{"compound": "CoF6Fr", "space_group": "P-1, #2", "method": "r2SCAN+U", "DOS effective mass md* of the conduction band [m₀]": 17, "conduction-band effective DOS at 300 K [per cm³]": 1.8e+21, "energy difference from the first conduction band to the next with the same spin [eV]": 0.07, "effective mass of holes [m₀]": 5.5, "hole DOS effective mass [m₀]": 5.6, "effective DOS Nv (T = 300 K) [per cm³]": 3.3e+20}
{"compound": "C18H22N8O2S2", "space_group": "P-1, #2", "method": "r2SCAN+rVV10", "DOS effective mass md* of the conduction band [m₀]": 3.1, "conduction-band effective DOS at 300 K [per cm³]": 1.4e+20, "energy separation between the two lowest conduction bands [eV]": 0.38, "effective mass of holes [m₀]": 3.4, "hole DOS effective mass [m₀]": 4.7, "effective DOS Nv (T = 300 K) [per cm³]": 2.6e+20}
{"compound": "AgCl6CsMo", "space_group": "P312, #149", "method": "r2SCAN+U+rVV10", "DOS effective mass md* of the conduction band [m₀]": 1.1, "conduction-band effective DOS at 300 K [per cm³]": 3e+19, "energy difference from the first conduction band to the next with the same spin [eV]": 2.91, "energy of the opposite-spin conduction band minimum above the CBM [eV]": 1.70, "effective mass of holes [m₀]": 6.7, "hole DOS effective mass [m₀]": 5.0}
{"compound": "CoO8Ta2Zn2", "space_group": "C2/c, #15", "method": "r2SCAN+U", "DOS effective mass md* of the conduction band [m₀]": 5.1, "conduction-band effective DOS at 300 K [per cm³]": 2.9e+20, "energy difference from the first conduction band to the next with the same spin [eV]": 0.00, "energy of the opposite-spin conduction band minimum above the CBM [eV]": 0.37, "effective mass of holes [m₀]": 6.2, "hole DOS effective mass [m₀]": 3.4}